Within DFT-PBE, rock-salt ZnO in Fm-3m (+4.5% biaxial strain in the (001) plane, other dimensions held) (remark: doubtful) is found to have a lowest q = 0 optical phonon frequency ν_opt (minus sign if imaginary) of -41.12 cm^-1 and an average high-frequency dielectric constant of 6.171. When unstrained ZnO (wurtzite, P63mc) is measured, the electronic permittivity is 3.75. tetragonal PbHgSSe in P4/mmm, no. 123 was studied in PET-OMat-S (machine-learned potential), where its lowest q = 0 optical phonon frequency ν_opt (minus sign if imaginary) equals -44.58 cm^-1. Within MACE-MPA-0 (machine-learned potential), rhombohedral CrVO3 in R32, no. 155 is found to have a lowest q = 0 optical phonon frequency ν_opt (minus sign if imaginary) of 198.3 cm^-1. Within revPBE, CuAu-type NaBi (at 0.5 GPa) is found to have a lowest q = 0 optical phonon frequency ν_opt (minus sign if imaginary) of 98.33 cm^-1. Within GFN1-xTB (tight binding), w-boron nitride (-2.25% (0001) biaxial strain) is found to have a lowest q = 0 optical phonon frequency ν_opt (minus sign if imaginary) of 460.7 cm^-1. anatase titanium dioxide (uniaxial strain ∥ [001]: -2.4%) was studied in DFT-PBEsol, where its lowest q = 0 optical phonon frequency ν_opt (minus sign if imaginary) equals 128.1 cm^-1. cubic calcium chloride in Fm-3m, no. 225 (keeping the SrCl2 lattice) was studied in DFT-PBE, where its lowest q = 0 optical phonon frequency ν_opt (minus sign if imaginary) equals 75.44 cm^-1, its average high-frequency dielectric constant equals 2.921, its long-wavelength index of refraction (isotropic average) equals 1.709 and its optical birefringence (extraordinary minus ordinary) equals 0.000. Experimentally, unstrained CaCl2 (hydrophilite, Pnnm) has a refractive index of 1.605 (at 589 nm). Zr2AgC in P63/mmc was studied in PET-OMat-S (machine-learned potential), where its lowest q = 0 optical phonon frequency ν_opt (minus sign if imaginary) equals 37.85 cm^-1.